With RPBE, we obtain for Sn replacing Si at the (110) twin boundary in NiSi with the MnP structure (solute concentration at the boundary of 1 atom/0.68 nm²) (remark: not checked against measurements) a lowest segregation energy, referenced to a substitutional site in bulk NiSi (negative values favour segregation) of -0.11 eV. With DFT-r2SCAN, we obtain for Cl substituting for Ni at the coincidence interface of Pnma NiSi(010) with Ta-terminated WC-type TaN(0001) (1.42 nm² of interface per solute atom, surface cell ratio 5:19, relative rotation 7.4°, residual TaN strain 3.5% / -3%) (remark: not checked against measurements; an idealized interface, with no sites tried inside the TaN) a lowest segregation energy, referenced to a substitutional site in bulk NiSi (negative values favour segregation) of -3.18 eV. Calculations on Cl substituting for Si at the coincidence interface of Pnma NiSi(010) with two sheets of graphene (interfacial area of 1.13 nm² per solute, 4:21 surface-cell matching, rotated 12.6°, strains of 2.4% and 1% applied to the graphene) with rev-vdW-DF2 (remark: not checked against measurements; an idealized interface, with no sites tried inside the graphene; the solute relaxes over 1 Å off that site) yield a lowest segregation energy, referenced to a substitutional site in bulk NiSi (negative values favour segregation) of -3.32 eV.